Simulation summary

Ga2CoIr (Fm-3m), Pd substituting for Ir, 1 out of 8 by BEEF-vdW => mean density of states in a window of roughly ±0.4 eV centred on E_F 0.472 states/eV per atom, near-E_F spin polarization 18.01 %, maximum atom-resolved spin moment 0.428 μ_B